Calculated properties

Ba16Ag8Sc7GaO32 in No. 139 / r2SCAN meta-GGA / ΔEf: -2.7 eV per atom
NiSi64 in No. 166, oxygen interstitial (O_i) / the study of a defect (r²SCAN, against HSE06's band edges) / formation energy of the defect with the Fermi level at mid-gap, under growth conditions that favour it: 1.53 eV / interstitial E_f at EF = Eg/2 (elemental chemical potential): -3.00 eV